Computed values

Calculations on Ni9ZnSi2 (space group P4/mmm, tetragonal) with PET-OMat-S (machine-learned potential) yield a Hill shear modulus of 88.65 GPa, a VRH Young's modulus of 232.2 GPa, an elastic stiffness coefficient c11 of 275.7 GPa, an elastic stiffness coefficient c12 of 166.3 GPa, an elastic stiffness coefficient c13 of 167.1 GPa and an elastic stiffness coefficient c33 of 276.4 GPa. With PET-OMat-S (machine-learned potential), we obtain for Co2CrGaO6 (space group R3, rhombohedral) a Hill shear modulus of 114.7 GPa, a VRH Young's modulus of 288.4 GPa, an elastic stiffness coefficient c11 of 353.4 GPa, an elastic stiffness coefficient c12 of 130.6 GPa, an elastic stiffness coefficient c13 of 131.0 GPa and an elastic stiffness coefficient c33 of 297.5 GPa. With Stillinger-Weber (force field), we obtain for Cd3ZnS2Te2 (space group Pm) a Hill shear modulus of 29.34 GPa, a VRH Young's modulus of 75.18 GPa, a VRH Poisson's ratio of 0.281, a polycrystalline longitudinal elastic wave velocity vl of 4.235 km s⁻¹, a vt (polycrystal) of 2.336 km s⁻¹ and a θD from elastic constants of 255.6 K. Calculations on Mg2Zn4Se5Te (space group Cm, monoclinic) with PET-OMAD-S (machine-learned potential) yield a Hill shear modulus of 20.76 GPa, a VRH Young's modulus of 55.10 GPa, a VRH Poisson's ratio of 0.327, a polycrystalline longitudinal elastic wave velocity vl of 4.151 km s⁻¹, a vt (polycrystal) of 2.103 km s⁻¹ and a θD from elastic constants of 241.5 K. With PET-OMAD-S (machine-learned potential), we obtain for MgHg6S7 (space group R3m, rhombohedral) a Hill shear modulus of 14.04 GPa, a VRH Young's modulus of 39.00 GPa, an elastic stiffness coefficient c11 of 78.90 GPa, an elastic stiffness coefficient c12 of 53.68 GPa, an elastic stiffness coefficient c13 of 42.98 GPa and an elastic stiffness coefficient c33 of 88.14 GPa. With optB88-vdW, we obtain for HgCdSTe (space group R3m, rhombohedral) a Hill shear modulus of 10.49 GPa, a VRH Young's modulus of 28.99 GPa, an elastic stiffness coefficient c11 of 59.25 GPa, an elastic stiffness coefficient c12 of 31.89 GPa, an elastic stiffness coefficient c13 of 29.40 GPa and an elastic stiffness coefficient c33 of 66.84 GPa. With PET-OMat-S (machine-learned potential), we obtain for PtCu2Al3 (space group P-3m1, trigonal) a Hill shear modulus of 29.05 GPa, a VRH Young's modulus of 81.38 GPa, an elastic stiffness coefficient c11 of 207.2 GPa, an elastic stiffness coefficient c12 of 113.9 GPa, an elastic stiffness coefficient c13 of 87.13 GPa and an elastic stiffness coefficient c33 of 239.7 GPa. With SevenNet-0 (machine-learned potential), we obtain for Cr3Sn (space group Pm-3n, cubic) a Hill shear modulus of 42.66 GPa, a VRH Young's modulus of 120.3 GPa, an elastic stiffness coefficient c11 of 297.1 GPa, an elastic stiffness coefficient c12 of 186.7 GPa, an elastic stiffness coefficient c44 of 35.88 GPa and a VRH Poisson's ratio of 0.410. Calculations on ScCu (space group Pm-3m) (on the lattice of ScAg) with PET-OMAD-S (machine-learned potential) yield a Hill shear modulus of 29.13 GPa, a VRH Young's modulus of 73.40 GPa, an elastic stiffness coefficient c11 of 82.34 GPa, an elastic stiffness coefficient c12 of 35.25 GPa, an elastic stiffness coefficient c44 of 33.58 GPa and a VRH Poisson's ratio of 0.260. Calculations on TiSn3S6Se2 (space group C2, monoclinic) with PET-OMat-S (machine-learned potential) yield a Hill shear modulus of 23.09 GPa, a VRH Young's modulus of 57.33 GPa, a VRH Poisson's ratio of 0.242, a polycrystalline longitudinal elastic wave velocity vl of 3.973 km s⁻¹, a vt (polycrystal) of 2.319 km s⁻¹ and a θD from elastic constants of 264.3 K. Calculations on In4SbSe3 (space group I4/mmm) with PET-OMAD-S (machine-learned potential) yield a Hill shear modulus of 24.49 GPa, a VRH Young's modulus of 64.20 GPa, an elastic stiffness coefficient c11 of 104.0 GPa, an elastic stiffness coefficient c12 of 29.95 GPa, an elastic stiffness coefficient c13 of 32.19 GPa and an elastic stiffness coefficient c33 of 113.4 GPa. Calculations on CdMg5 (space group P-62m, hexagonal) with PET-MAD-S 1.6 (machine-learned potential) yield a Hill shear modulus of 20.59 GPa, a VRH Young's modulus of 52.86 GPa, an elastic stiffness coefficient c11 of 66.56 GPa, an elastic stiffness coefficient c12 of 31.37 GPa, an elastic stiffness coefficient c13 of 24.33 GPa and an elastic stiffness coefficient c33 of 73.73 GPa.